r2SCAN+rVV10 gives gallium-site lead in tetragonal ScAg<sub>2</sub>GaS<sub>4</sub> (space group I-4, #82) (1 in 5) a substitutional energy of 1.90 eV.

HSE06 predicts that wurtsalt ZnZrN<sub>2</sub> (space group P3m1, #156) has a cell volume per atom of 12.2 Å3/atom.

PBEsol gives the neutral holmium vacancy in zircon-type holmium orthovanadate (36-atom cell) an average outward relaxation of the first-neighbor shell around the defect of 0.121 Å and a largest displacement magnitude among host-lattice atoms of 0.190 Å.

optB88-vdW gives the neutral zirconium vacancy (site 2 of 3) in trigonal ordered Zr<sub>1.5</sub>Ti<sub>0.5</sub>CSn (space group P3m1, #156) (32-atom cell) a mean density of states in a window of roughly ±0.4 eV centred on E<sub>F</sub> of 0.382 states/eV per atom.

r²SCAN predicts that a neutral Y vacancy in Y2Pd6B (space group P4/mmm) (36-atom cell, from the pure elements) has an E<sub>form</sub> of 3.22 eV.

HSEsol predicts that YbTl3 (space group Pm-3m) (remark: 4f levels left out) has a theoretical band gap of 0.00 eV.

r²SCAN gives tetragonal NbMo<sub>4</sub> (101) (space group I4/m, #87) (8.6 Å film) a mean density of states in a window of roughly ±0.2 eV centred on E<sub>F</sub> of 0.752 states/eV per atom.

LDA predicts that Bi substituting for W (next to 5 S and 1 Te) in a sheet of W2S3Te (1 in 12) (remark: doubtful) has a net spin magnetisation per cell of 0.380 Bohr magnetons and a maximum spin magnetic moment on a single atom of 0.068 Bohr magnetons.

r2SCAN+D3(BJ) gives FrRuF6 (space group R-3m) (remark: doubtful) an electron effective mass m* of 5.41 m_0.

PBEsol gives NiB (space group Pnma) a compression modulus of 282 GPa.

HSE12s predicts that monoclinic AsSe<sub>2</sub> (space group C2/m, #12) has a theoretical band gap of 1.14 eV.

r²SCAN gives orthorhombic PdAg<sub>2</sub> (001) (space group Pnma, #62) (9.1 Å film) a surface energy of 1.15 J/m2.

PBEsol gives manganese-site nickel (next to 4 Al and 8 Mn) in tetragonal Mn<sub>2</sub>FeAl (space group P4mm, #99) (1 in 16) (remark: doubtful) a mean density of states in a window of roughly ±0.4 eV centred on E<sub>F</sub> of 0.908 states/eV per atom, a spin polarization near E<sub>F</sub> of -5.08 %, a net spin magnetisation per cell of 10.95 Bohr magnetons and a maximum spin magnetic moment on a single atom of 1.751 Bohr magnetons.

LDA predicts that a neutral Ag vacancy in Au5Ag4 (space group I4/mmm) (27-atom cell) has a mean density of states in a window of roughly ±0.4 eV centred on E<sub>F</sub> of 0.259 states/eV per atom.

LDA predicts that the neutral vanadium vacancy in trigonal vanadium(III) chloride (VCl<sub>3</sub>) (space group P-31m, #162) (24-atom cell) has a net spin magnetisation per cell of 7 Bohr magnetons and a maximum spin magnetic moment on a single atom of 1.825 Bohr magnetons.

rev-vdW-DF2 gives a neutral Ga-on-V antisite (site 2 of 2) in V3GaN (space group Cmcm) (30-atom cell) a mean density of states in a window of roughly ±0.4 eV centred on E<sub>F</sub> of 0.720 states/eV per atom.